Computed values

## KSnFI2 (P21/m), (001) biaxial strain, ε = +3%
r2SCAN+D3(BJ) results
mean atomic volume: 32.7 Å3/atom

## K4Pt2S2TeSe (Cm)
PBEsol results
mean atomic volume: 26.4 Å3/atom